Calculated properties

## hexagonal ordered MgS0.25Se0.75(11-20) surface (P-6m2), 11.1 Å film
HSE06@PBE results
ionisation energy: 5.94 eV

## orthorhombic aluminum oxychloride (Pmmn), 2D form, 1 layer
r2SCAN+D3(BJ) results
ionisation energy: 8.22 eV

## alpha-gallium nitride(10-10) surface, 5.5 Å film
PBE results
ionisation energy: 5.63 eV
measured: GaN (P63mc): ionisation energy 7.5 eV (p-type; sum of electron affinity and band gap)

## rhombohedral Hf2N2ClBr (R3m), 2D form, 2 layers
LDA results
remark: doubtful
ionisation energy: 6.29 eV

## GeAsSe, neutral Ge vacancy (site 2 of 2) in a sheet, 24-atom cell
PBE results
ionisation energy: 5.12 eV

## HfO2 (P42/nmc), (100) surface, 8.9 Å film
vdW-DF-cx results
ionisation energy: 5.06 eV

## monoclinic ordered Si0.5Ge0.5(010) surface (Cm), 3.9 Å film, hydrogen-capped
PBEsol results
ionisation energy: 4.97 eV

## In2Ga3As5 (R3m), (11-20) surface, 4.2 Å film
PBE results
ionisation energy: 5.20 eV

## WSeTe (P63mc), sheet, 3 layers
r²SCAN results
remark: doubtful
ionisation energy: 3.40 eV

## In2Ga2TeSe3, 2D form
PBE results
remark: doubtful
ionisation energy: 5.54 eV

## tetragonal ZrOSe(100) surface (P4/nmm), 7.3 Å film
r²SCAN results
ionisation energy: 5.37 eV

## trigonal AlBN2(11-20) surface (P3m1), 10.0 Å film
r²SCAN results
ionisation energy: 5.20 eV

## rock-salt InN (Fm-3m), (001) surface, 18.6 Å film
r2SCAN+D4 results
ionisation energy: 4.33 eV

## lithium magnesium nitride, slab model of the (101) surface, about 12 Å thick
SCAN results
ionisation energy: 3.33 eV

## 2H-silicon carbide(11-20) surface (P6_3mc), 7.7 Å film, hydrogen-capped
HSE06@PBE results
ionisation energy: 5.74 eV

## B1 lithium hydride(001) surface, 16.1 Å film
PBE results
ionisation energy: 4.10 eV

## orthorhombic ordered Ge0.5Sn0.5O2(010) surface (Cmmm), 13.3 Å film
PBE results
ionisation energy: 7.43 eV

## NaCl-type lithium iodide(001) surface, 11.8 Å film
LDA results
ionisation energy: 6.21 eV
measured: LiI (Fm-3m): ionisation energy 7.3 eV (photoemission threshold)

## Cu2GeSe3 (Cc), (010) surface, 11.9 Å film
r2SCAN+D3(BJ)-ATM results
ionisation energy: 4.90 eV

## ilmenite nickel titanate(0001) surface (R-3), 9.0 Å film
PBEsol results
ionisation energy: 7.00 eV

## rhombohedral ordered K0.5Na0.5I(11-20) surface (R-3m), 4.7 Å film
PW91 results
ionisation energy: 5.38 eV

## hexagonal LaCl3 (P63/m), (0001) surface, 6.5 Å film
HSE06 results
ionisation energy: 7.67 eV

## orthorhombic tantalum pentoxide(010) surface (Pmmn), 19.5 Å film
HSE06@PBE results
ionisation energy: 6.81 eV

## monoclinic ScVAs2Br2 (Pm), 2D form, 1 layer
HSE06 results
remark: doubtful
ionisation energy: 5.52 eV